[RPBE//rev-vdW-DF2] the reaction N2O* → NO* + N* on Ir(111) precovered with 2.9 PF3 per nm², 1.03 nm² cell (remark: not checked against measurements): reaction energy with each species adsorbed separately = -1.09 eV
[transition-state theory with Eckart tunneling on PBE0-D3(BJ)//ωB97X-D3(BJ)] ligand-exchange pathway from TaF₅ + In(CH₃)₃ to Ta(CH₃)F₄ + In(CH₃)₂F in the gas phase (remark: not checked against measurements; in ωB97M-V at 300 °C it's limited by the products' separation, so only an upper bound; overstated, as the saddle lies below the reactants): log10 of the high-pressure-limit rate constant (cm³ molecule⁻¹ s⁻¹) at 100 °C = -15.4, log10 of the high-pressure-limit rate constant (cm³ molecule⁻¹ s⁻¹) at 200 °C = -14.0, log10 of the high-pressure-limit rate constant (cm³ molecule⁻¹ s⁻¹) at 300 °C = -13.2, log10 of the high-pressure-limit rate constant (cm³ molecule⁻¹ s⁻¹) at 400 °C = -12.7
[RPBE//r2SCAN+rVV10] clean Si(111)-(2×2) adatom reconstruction, reaction Si(SiH3)4(g) → Si(SiH3)3* + SiH3* (dissociative adsorption; Si(SiH3)3 goes to the Si adatom and SiH3 to the Si rest atom) at an adatom and the nearest rest atom (bare Si and bare Si), 1.54 nm² surface cell (remark: not checked against measurements): ΔE_ads before reaction (negative if bound) = 0.35 eV, reaction energy with the separated reactants as the zero of energy, to the product = -1.35 eV
[LAK on r2SCAN geometries] a-InGaZnO₄ at a low density of 5.24 g/cm³, O atom (bonded to 1 In and 2 Ga; 3.84 Å from the defect) at interstitial H (charge -1; as a hydroxyl; nearest metals Zn at 2.5 Å, Zn at 2.6 Å, In at 2.8 Å, Ga at 2.9 Å and Zn at 3.1 Å) (remark: such values missed their lab check; a learned potential made the glass; the structure isn't a minimum in HSE06; metals trap two of the electrons, and in HSE06 such forms are almost never as stable as charge +1; the sign means little, as η is near 1): ¹⁷O C_Q = 4.24 MHz
[harmonic transition-state theory on optB88-vdW//rev-vdW-DF2] reaction Ti(N(CH3)2)2Cl2* → Ti(N(CH3)2)2Cl* + Cl* on Al-terminated γ-TiAl(110) precovered with 3.7 CH3CH(CH2)CH3 per nm², surface cell area 1.37 nm² (remark: the same calculation in rev-vdW-DF2 missed its lab check on clean surfaces' barriers; the surface itself rearranges; the layer rearranges into a higher form than its reference, and a lower one may exist; may include a further rebuilding of the surface; getting through the layer probably has a higher barrier; may be too fast, as any rise to the separated fragments isn't counted): 200 °C forward rate constant, log10(k/s⁻¹) = -10.4, 300 °C forward rate constant, log10(k/s⁻¹) = -7.1, 400 °C forward rate constant, log10(k/s⁻¹) = -4.8, log10 γ (reaction probability per gas-phase collision with the surface, no blocking by the layer, 300 °C) = -18.5
[LDA] a bilayer of H-WSTe (Te-W-S from the bottom) on H-WSTe (S-W-Te from the bottom) in AbA CbC stacking, sites lettered from the bottom, anions in capitals (remark: not checked against measurements): valence band edge referenced to the upper vacuum level = -5.967 eV, E_CBM − E_vac (top side) = -4.819 eV
[r2SCAN with HSE06 band edges] luzonite AlGa₃As₄ (P4̄3m), substitutional platinum on the gallium site, alloy with an ordered atomic arrangement (remark: spin-orbit coupling matters here, and is left out; less sure for a partly filled d or f shell; a charge may not be stable; may be too deep): charge-state transition level (2+/+) referenced to the VBM = 0.05 eV, charge-state transition level (2+/+) under the CBM = 1.62 eV
[r2SCAN+rVV10] hydroxylated α-Al₂O₃(0001) (5.1 terminal OH nm⁻², 5.1 bridging OH nm⁻²), reaction O-H* + GaMe3 → O-GaMe2* + CH4 (first ligand exchange), 1.37 nm² supercell: highest occupied level of the slab relative to the vacuum level after the reaction and removal of any gaseous product = -6.56 eV, lowest unoccupied energy level of the product slab with respect to vacuum, without any gaseous by-product = -1.44 eV, change in outward dipole moment per cell from the pre-reaction to the post-reaction surface (any gaseous product removed) = 0.70 e Å
[rev-vdW-DF2] the reaction HCOOH* → CHOH* + O* on Ru(0001) precovered with 1.9 (MeCp) per nm², 1.59 nm² cell (remark: this method missed its lab check on clean surfaces' barriers; an adsorbed state may be short-lived): reverse activation barrier from the separately adsorbed products = 1.26 eV
[LAK on r2SCAN geometries] BP (F-43m) with Si on 6.25% of the P sites (2.7×10²¹ cm⁻³), periodic array of neutral dopants, at the undoped r2SCAN lattice, no spin-orbit coupling (remark: not checked against measurements): E_F depth below E_V (undoped host in the RBA, same hole density p) = 0.556 eV, rigid-band density of states at the Fermi level of the undoped host at the same hole concentration = 7.8e+21 per eV per cm³
[PBEsol] perovskite CaTiO3 with 1 Bi for Ca and 1 Na for Ca in 8 formula units, lowest arrangement found, stress-free, space group Pm, pseudocubic axes a ≤ b ≤ c (remark: not checked against measurements; the perovskite cell's tilts and polarity may come from its cation order; includes local shifts around the defects): mean polar off-centring of titanium along the a axis = 0.000 angstrom, site-averaged Ti polar displacement δ_b = 0.029 angstrom, average polar displacement of Ti along c = 0.068 angstrom
[PBEsol on HSE06 geometries] zinc-blende GaAs (F-43m), Pt on Ga's site, charge +1, spin 1, about Cs symmetry, nucleus: Ga with 4 As at 2.44 to 2.47 Å, 4.04 Å from the atom with the most spin, mean of 3 alike (remark: the ground state is unsure; sensitive to the k-mesh): atomic spin population (Voronoi partitioning) = 0.028 electrons
[one-shot HSE06 on r2SCAN+rVV10 orbitals and geometries] free-standing Hf₀.₅Zr₀.₅O₂ slab (parent phase: antipolar orthorhombic Pbca, orientation: (001), cation layers: 6), indexed on a 10.0 × 5.2 × 5.1 Å cell, Hf and Zr in alternate planes, bare, doped with 1 Si for Hf per 53 Å² cell, dopants in the outermost cation layer (remark: not checked against measurements): solution energy with α-cristobalite consumed and monoclinic HfO₂ released = -0.335 eV per Si
[PBEsol on HSE06 geometries] monoclinic HfO₂, defect pair of a vacancy on the oxygen sublattice and substitutional niobium on the hafnium site, charge -3, spin 1, on the O site with 3 Hf at a mean 2.08 Å, about C1 symmetry, nucleus: Hf with 6 O at 2.06 to 2.36 Å, 2.87 Å from the atom with the most spin (remark: hardly checked against measurements for such a metal; the ground state is unsure; the isotropic part lacks core polarization): A_iso(¹⁷⁷Hf) = 1.29 MHz, dipolar ¹⁷⁷Hf hyperfine coupling constant T (A∥ = a_iso + 2T) = 2.12 MHz
[r2SCAN-D4//ωB97X-D3(BJ)] gas-phase dissociative electron attachment e⁻ + YH(OiPr)2 → YH(OiPr)⁻ + OiPr (remark: not checked against measurements): 0 K thermochemical threshold energy = 4.12 eV
[HSE06] cubic CdTe, defect pair of a vacancy on the tellurium sublattice and a vacancy on the tellurium sublattice, minimum-energy configuration at every charge state (remark: not checked against measurements): relaxation volume in charge state 0 = -31.2 Å^3, biaxial strain coefficient of the defect formation energy ((001) plane, tensile positive), lowest value over all orientations, charge state 0 = 34 meV/%, max. slope of formation energy vs. (001) biaxial tensile strain across orientational variants of the defect, charge 0 = 95 meV/%, rate of change of the formation energy with uniaxial-stress tensile strain along [110], q = 0, lowest value over orientations = 8 meV/%, maximum ∂E_form/∂ε over orientations, uniaxial tension along [110] with lateral relaxation, charge state 0 = 71 meV/%